Calculations on a Si vacancy with added H near the interface of amorphous SiO2 on amorphous InGaZnO4 (1.8 Å into the amorphous SiO2 from interface 1) with HSE06 (remark: one site in one model; includes a wider rearrangement of the stack; an unsure charge correction; the passivant doesn't stay bonded at the defect; the defect moves or rebonds away from this site; not checked against measurements) yield a binding energy (positive if bound) relative to interstitial H 4.1 Å into the amorphous SiO2 (Fermi level at the CBM of amorphous InGaZnO4) of 2.46 eV.